With RPBE//rev-vdW-DF2, we obtain for the H-transfer step from adsorbed CH2CH(CH)O to the Mo(321) surface, CH2CH(CH)O* → CH2CH(C)O* + H* (remark: not checked against measurements) a reaction energy with each species adsorbed separately of -0.94 eV.